Crystal  Theory  Result
NiB(010) [Cmcm] grown on Cu2ZnSiS4(010) [Pmn21]  r2SCAN+rVV10  shortest distance across 2.03 Å; interface dipole 0.111 eV
P-62m Pd2Si(11-21) on P21 Te2O5(001)  r2SCAN+rVV10  shortest distance across 1.68 Å; interface dipole -0.419 eV
NdPt2(111) [Fd-3m] grown on La2SiO5(010) [P21/c]  r2SCAN+rVV10  shortest distance across 2.31 Å; interface dipole 1.21 eV
WTe2(001) [Pmn21] grown on FeAs2(101) [Pnnm]  r2SCAN+rVV10  shortest distance across 2.56 Å; interface dipole -0.0314 eV
Pt(111) [Fm-3m] grown on C(110) [Fd-3m], fit 3  r2SCAN+rVV10  shortest distance across 2.06 Å
Pm-3n Nb3Ge(111) on R-3m CsICl2(0001), fit 2  r2SCAN+rVV10  shortest distance across 2.52 Å; interface dipole -1.60 eV
Nb(100) [Im-3m] grown on SrO(100) [Fm-3m]  r2SCAN+rVV10  shortest distance across 2.23 Å; interface dipole 3.10 eV
Ca(111) [Fm-3m] grown on SrCaSn(101) [Pnma]  r2SCAN+rVV10  shortest distance across 3.16 Å; interface dipole 0.604 eV
YSi2(001) [I41/amd] grown on Ag2O(110) [Pn-3m]  r2SCAN+rVV10  shortest distance across 1.65 Å; interface dipole -0.0799 eV
Au(100) [Fm-3m] grown on MgO(100) [Fm-3m]  r2SCAN+rVV10  shortest distance across 2.62 Å; interface dipole 1.70 eV
RuO2(100) [P42/mnm] grown on ZnS(110) [F-43m]  r2SCAN+rVV10  shortest distance across 1.97 Å; interface dipole 0.183 eV
Sb2Te(0001) [P-3m1] grown on BaAl2O4(0001) [P6322]  r2SCAN+rVV10  shortest distance across 2.82 Å; interface dipole -0.0122 eV
Nb(110) [Im-3m] grown on Zn3P2(100) [P42/nmc]  r2SCAN+rVV10  shortest distance across 2.49 Å; interface dipole -0.0114 eV
PdTe(0001) [P63/mmc] grown on Ba2OTe(001) [P4/nmm]  r2SCAN+rVV10  shortest distance across 2.66 Å; interface dipole 1.70 eV
ScPt3(100) [Pm-3m] grown on CaGeN2(001) [I-42d]  r2SCAN+rVV10  shortest distance across 2.12 Å; interface dipole 1.26 eV
Nb(110) [Im-3m] grown on BaMg2Sb2(0001) [P-3m1], fit 2  r2SCAN+rVV10  shortest distance across 2.85 Å; interface dipole 1.54 eV
Al(111) [Fm-3m] grown on SrZnO2(001) [Pnma]  r2SCAN+rVV10  shortest distance across 1.82 Å; interface dipole 1.31 eV
Im-3m K(110) on C2/c Bi2Se3O10(11-1), fit 2  r2SCAN+rVV10  shortest distance across 2.48 Å; interface dipole -1.22 eV
Ti2AlN(0001) [P63/mmc] grown on AgGaTe2(101) [I-42d]  r2SCAN+rVV10  shortest distance across 2.58 Å; interface dipole -0.345 eV
Pt(110) [Fm-3m] grown on SrTiO3(110) [Pm-3m], fit 2  r2SCAN+rVV10  shortest distance across 1.98 Å; interface dipole 0.770 eV
Zr(0001) [P63/mmc] grown on FeP2(001) [Pnnm]  r2SCAN+rVV10  shortest distance across 2.47 Å; interface dipole -0.482 eV
LaZn5(0001) [P6/mmm] grown on LaAlO3(0001) [R-3c]  r2SCAN+rVV10  shortest distance across 1.94 Å; interface dipole 1.26 eV
Y3Ge4(001) [Cmcm] grown on InGaP2(100) [P-4m2] [zincblende (110)]  r2SCAN+rVV10  shortest distance across 2.59 Å; interface dipole -1.62 eV
Fm-3m YP(100) on F-43m SiGe(110)  r2SCAN+rVV10  shortest distance across 2.35 Å; interface dipole -0.882 eV